{"compound": "Ru", "space_group": "Fm-3m", "system": "Ag on Ru's site at the coherent twin boundary on (111)", "method": "DFT-r2SCAN", "remark": "this method missed its lab check; the reference site may not be converged", "change in fault energy per 1% of sites, estimated for a dilute random solid solution [mJ/m²]": 11.3}